First-principles data

Task: estimate the N12 result for Sc4CBiPb (Cmcm, orthorhombic) (remark: doubtful: it includes the strain energy of another functional's geometry).
Answer: Sc4CPb2–Sc4CBi2 mixing energy (I4/mmm endmembers as reference) -8.156 meV atom⁻¹